{"compound": "Ge6Se5Te", "space_group": "C2/m", "method": "DFT (PBEsol)", "volume [Å³/atom]": 22}
{"compound": "Sc2InS", "space_group": "R-3m", "system": "under uniaxial strain of -3% in the [1-100] direction", "method": "DFT-LDA", "volume [Å³/atom]": 19}
{"compound": "Mo3IrPtAl3", "space_group": "P3", "system": "P3 configuration, 50% heteroatomic pairs", "method": "MACE-MPA-0 (machine-learned potential)", "volume [Å³/atom]": 15}
{"compound": "CaSbS2F", "space_group": "P4/nmm", "method": "r2SCAN+D3(BJ)", "volume [Å³/atom]": 20}
{"compound": "ZrMoN2", "space_group": "P-6", "method": "PET-OMat-S (machine-learned potential)", "volume [Å³/atom]": 12}
{"compound": "La2AlSi", "space_group": "Amm2", "system": "biaxially strained by -3% in the (010) plane", "method": "optB88-vdW", "volume [Å³/atom]": 27}
{"compound": "Ag2B2SSe3", "space_group": "C2", "system": "C2 order with 50% unlike pairs", "method": "PET-OMat-S (machine-learned potential)", "volume [Å³/atom]": 19}
{"compound": "LiAlSiGeO6", "space_group": "P2", "system": "biaxially strained by +1% in the (010) plane", "method": "PET-OMat-S (machine-learned potential)", "volume [Å³/atom]": 14}